{"compound": "PW", "space_group": "P-6m2", "system": "(11-20) surface, 6.4 Å thick film", "method": "PBEsol", "mean nearest-neighbor separation [angstrom]": 2.404, "film thickness t from the outermost nuclear positions [angstrom]": 5.174, "separation of the closest pair of atoms [angstrom]": 2.362}